* surface-bound SiH<sub>2</sub>Br<sub>2</sub> on (210)-oriented HfSi (silicon termination, axial lengths b < c < a): r²SCAN+rVV10//rev-vdW-DF2 (remark: the same calculation in rev-vdW-DF2 missed its lab check; some starts fell apart, so it may be short-lived) E<sub>ads</sub> (negative if bound) -2.06 eV, formation energy E<sub>f</sub> with respect to gaseous HBr, SiH<sub>4</sub> and H<sub>2</sub> -3.66 eV